First-principles data

## clean GaSb(110) surface, etch step *SbH2 + *SbH → *Sb + SbH3(g) (SbH3 forming from SbH2 and a neighbouring SbH; once the site has reacted with 3 HCl), 1.58 nm² surface cell
r2SCAN+rVV10 results
remark: the path doesn't form the gaseous product
Sb-H distance at the transition state (a bond that the reaction forms): 1.88 Å
Sb-H distance at the transition state (a bond that the reaction breaks): 2.42 Å
Sb-Ga distance at the transition state (a bond that the reaction breaks, shorter of two): 2.64 Å
Sb-Ga distance at the transition state (a bond that the reaction breaks, longer of two): 2.75 Å
lower bound on the transition state's imaginary frequency: 363 cm-1